First-principles data

AuBi2As [R3m], tin-for-bismuth substitution (SnBi) (site 1 of 2), dopant: Sn, 7.14% by PBEsol → electronic DOS in a window of about ±0.4 eV centered on the Fermi energy 0.438 states/eV per atom
Cd4Hg3Te7 [C2], selenium-for-tellurium substitution (SeTe) (site 5 of 7), site fraction 1/14 by PET-OMat-S+D3(BJ) (machine-learned potential) → substitution energy E_sub -0.3 eV
CaF2 [P-62m], neutral missing fluorine atom (VF) (4-fold site), 54-atom simulation cell by AM05 → net spin magnetic moment per cell 1 Bohr magnetons, maximum local spin moment 0.136 Bohr magnetons
GeBiTe3 [P-31m] by B1WC → calculated bandgap energy 0.9 eV
YTaAl [P4/nmm], neutral tantalum antisite on the aluminum site (TaAl), vs. pure elements, 24 atoms/cell by MACE-MPA-0 (machine-learned potential) → energy of formation 2.1 eV
AgBi3O4Br2 [Amm2], lead-for-bismuth substitution (PbBi) (site 2 of 3), site fraction 1/9 by r2SCAN → net spin magnetic moment per cell 1 Bohr magnetons, maximum local spin moment 0.428 Bohr magnetons
Ni3Ga2Al [P-3m1], (11-20)-oriented surface, film 8.1 angstroms in thickness by MVS → work function 4.8 eV
In2Al3P2As3 [C2], (100)-oriented surface, film 18.2 angstroms in thickness by vdW-DF → electron affinity (EA) 3.2 eV
MgVO3 [Cmcm] by HSE06 (remark: doubtful) → calculated widest gap in the density of states around EF 4.102 eV
Sc5RhAu4 [P4/mmm] by LDA → electronic DOS in a window of about ±0.2 eV centered on the Fermi energy 0.741 states/eV per atom
Ga4AlPSb4 [Imm2], (100)-oriented surface, film 6.4 angstroms in thickness by r2SCAN → average nearest-neighbor distance ⟨dNN⟩ 2.562 angstrom, extent of the slab's atomic coordinates along the surface normal 4.870 angstrom, closest atom–atom distance 2.353 angstrom
Sr3MgIn2 [P4/mmm], (110)-oriented surface, film 5.7 angstroms in thickness by N12 → work function 2.4 eV
Pt3Te2 [R32], (10-10)-oriented surface, film 7.8 angstroms in thickness by PBEsol → work function 4.7 eV
Sc12FeAl3 [P4/mmm], zirconium-for-scandium substitution (ZrSc) (site 2 of 5), site fraction 1/24 by r2SCAN (remark: doubtful: the cell isn't fully relaxed) → substitution energy E_sub 0.1 eV
SbAsTe3 [Pnma], free-standing 2D crystal, 1L by sX-LDA → calculated bandgap energy 0.9 eV
L12 Fe3Pt [Pm-3m], Cd substituting for Pt, 1 in 8 by PBEsol → lattice parameter along the a axis 3.680 angstrom, ⟨dNN⟩ (dopant site, 12-fold coordination) 2.630 angstrom, ΔV_atom/V_atom 0.533 %
Nb2Mn3Pt [R-3m], Ag substituting for Pt, 1 in 4 by LDA (remark: doubtful: it includes the strain energy of another functional's geometry) → substitution energy E_sub 2.4 eV
Cd2HgSeTe2 [P3m1], neutral Hg vacancy (site 1 of 2), 36-atom cell by r2SCAN0 (remark: doubtful) → net spin magnetic moment per cell 0.000 Bohr magnetons
Sn2WMoS8 [P3m1], neutral missing tin atom (VSn) (site 1 of 2), vs. pure elements, 36 atoms/cell by r2SCAN+D3(BJ) → energy of formation 3.9 eV
Ti2RuAl3 [P63/mmc], neutral Al vacancy, 36-atom cell by r2SCAN → mean outward NN displacement Δr around the defect -0.045 angstrom, largest displacement magnitude among host-lattice atoms 0.276 angstrom
NbSe2I2, neutral Se vacancy (site 1 of 2) in a sheet, 30-atom cell by HSE06 (remark: doubtful) → electron affinity (EA) 3.7 eV
CaAgCu4 [F-43m], neutral missing copper atom (VCu), 24-atom simulation cell by r2SCAN → mean outward NN displacement Δr around the defect 0.044 angstrom, largest displacement magnitude among host-lattice atoms 0.128 angstrom
Fe2Pt3Al [Cmmm], (010) surface, 11.7 Å film by EAM (force field) → surface formation energy 2.2 J m⁻²
Sc4GeO8 [C2/m], neutral Sc vacancy (4-fold site), 26-atom cell by MS1 → net spin magnetic moment per cell 3 Bohr magnetons, maximum local spin moment 0.719 Bohr magnetons
tetragonal perovskite BaTiO3, calcium-for-barium substitution (CaBa), site fraction 1/8 by DD-r2SCANH → calculated widest gap in the density of states around EF 3.619 eV, calculated E_gap (HOMO-LUMO) 3.619 eV [measured: undoped BaTiO3 (tetragonal, P4mm): band gap 3.2 eV]
L12 TiPt3, rhodium-for-platinum substitution (RhPt), site fraction 1/24 by PET-OMat-S (machine-learned potential) → substitution energy E_sub 0.0 eV
ordered ZrSe0.5S0.5 [Pc] by RPA@r2SCAN → ΔH_mix relative to ZrS (I41md) and ZrSe (I41md) 32.47 meV per atom
ordered CoSi1.5Ge0.5 [Pn-3m] by SOGGA11 → enthalpy of formation -0.3 eV/atom
D022 TiAl3 [I4/mmm], Ta substituting for Ti, 1 in 9 by r2SCAN → electronic DOS in a window of about ±0.4 eV centered on the Fermi energy 0.387 states/eV per atom
MoAl5 [C2/c], Au substituting for Al (next to 10 Al and 2 Mo), 1 in 30 by r2SCAN+D3(BJ)-ATM → substitution energy E_sub -0.3 eV
Ba2VO4 [P21/c], phosphorus-for-oxygen substitution (P(O)) (site 3 of 4), site fraction 1/16 by HSE06 → calculated E_gap (HOMO-LUMO) 2.057 eV, net spin magnetic moment per cell 3 Bohr magnetons, maximum local spin moment 0.773 Bohr magnetons
MgPb2HgSe4 [I-42m] by PBEsol → density ρ 6.041 g cm⁻³, average nearest-neighbor distance ⟨dNN⟩ 2.688 angstrom, lattice parameter along the a axis 6.311 angstrom, lattice parameter c 13.18 angstrom, average distance from Pb to its 4 nearest neighbors 2.921 angstrom